Within AM05, CdMgSTe (I-4m2) is found to have a ΔE_f of -0.72 eV atom⁻¹. GeMgO6Te (P312) was studied in RPA@r²SCAN, where its ΔE_f equals -1.86 eV atom⁻¹. BaSr3Zr4O12 (Amm2) was studied in optB86b-vdW (remark: doubtful: it includes the strain energy of another functional's geometry), where its ΔE_f equals -3.57 eV atom⁻¹. Cd2Ga2O5 (R3m) was studied in DFT-r2SCAN, where its ΔE_f equals -1.56 eV atom⁻¹. Within DFT-PBEsol, Co2CrGe (P4/mmm) is found to have a ΔE_f of -0.08 eV atom⁻¹. Within DFT-PBEsol, Co2Cu3Ni3 (Pm) is found to have a ΔE_f of 0.07 eV atom⁻¹. Within DFT-PBEsol, Cs2F6LaNa (I4/m) is found to have a ΔE_f of -3.31 eV atom⁻¹. Within DFT-PBE, B4MnY (Pbam) is found to have a ΔE_f of -0.65 eV atom⁻¹. Within DFT-r2SCAN, In2Rh (Fddd) is found to have a ΔE_f of -0.41 eV atom⁻¹. CeCoIrSi2 (I-4m2) was studied in DFT-r2SCAN, where its ΔE_f equals -0.91 eV atom⁻¹. Cd2Pb3S3Se2 (R-3m) was studied in DFT-r2SCAN, where its ΔE_f equals -0.66 eV atom⁻¹. Within DFT-r2SCAN, Ti4PtNiAl6 (Imm2) is found to have a ΔE_f of -0.58 eV atom⁻¹. HgMg2Te3 (Imm2) was studied in DFT (LDA) (remark: doubtful: it includes the strain energy of another functional's geometry), where its ΔE_f equals -0.60 eV atom⁻¹. Au3AgIn5 (I-4m2) was studied in DFT-PBEsol, where its ΔE_f equals -0.19 eV atom⁻¹. Within MACE-MPA-0 (machine-learned potential), CuGa2O6Si (P-6m2) (remark: doubtful: it includes the strain energy of another functional's geometry) is found to have a ΔE_f of -1.73 eV atom⁻¹. Within r²SCAN+rVV10, ordered Ca2PBr0.5I0.5 (R-3m) is found to have a ΔE_f of -1.80 eV atom⁻¹. PbGa2Se2Te2 (Cccm) was studied in PET-OMAD-S (machine-learned potential), where its ΔE_f equals -0.42 eV atom⁻¹. Within DFT-HSE06, CoMo2Ni2Si4 (P3m1) is found to have a ΔE_f of 0.01 eV atom⁻¹. AgCd2AlS4 (Aem2) was studied in r²SCAN+D3(BJ) (remark: doubtful: it includes the strain energy of another functional's geometry), where its ΔE_f equals -0.84 eV atom⁻¹. Hf3N6Ta2V (P3m1) was studied in SevenNet-l3i5 (machine-learned potential), where its ΔE_f equals -1.39 eV atom⁻¹. Within DFT-PBEsol, BeCu2GeS4 (I-4) is found to have a ΔE_f of -0.56 eV atom⁻¹. Within DFT (LDA), ordered In0.8Ga0.2P0.2Sb0.8 (R3m) (remark: doubtful: it includes the strain energy of another functional's geometry) is found to have a ΔE_f of -0.03 eV atom⁻¹. Within r²SCAN+rVV10, GaMn2Nb (Fm-3m) is found to have a ΔE_f of -0.24 eV atom⁻¹. WPdSi (Pnma) was studied in DFT-r2SCAN (remark: doubtful: it relaxed to a cell whose proportions differ from the given one's by over 8%), where its ΔE_f equals -0.18 eV atom⁻¹. ordered Cs1.5K1.5Sb (R-3m) was studied in SG4, where its ΔE_f equals -0.18 eV atom⁻¹. Within DFT-r2SCAN, ordered Cd2Sn0.5Si0.5O4 (P2/m) is found to have a ΔE_f of -1.70 eV atom⁻¹. ordered Al2Si0.5Ge0.5S5 (P1) was studied in DFT-HSE06 (remark: doubtful: it includes the strain energy of another functional's geometry), where its ΔE_f equals -0.85 eV atom⁻¹. Within DFT-HSE06, Zn6MnO8 (Fm-3m) (remark: doubtful: it includes the strain energy of another functional's geometry) is found to have a ΔE_f of -1.49 eV atom⁻¹. Within DFT-HSE06, FeSc4Zn (P4/mmm) is found to have a ΔE_f of -0.05 eV atom⁻¹. MnNd2ReSn2 (P-4m2) was studied in PET-OMat-S (machine-learned potential), where its ΔE_f equals -0.23 eV atom⁻¹. C2Cd2HfV3 (P3m1) was studied in MS1 (remark: doubtful: it includes the strain energy of another functional's geometry), where its ΔE_f equals -0.33 eV atom⁻¹. Sc4In3N7 (I4/mmm) (I4/mmm order with 19% unlike pairs) was studied in DFT-r2SCAN, where its ΔE_f equals -1.23 eV atom⁻¹.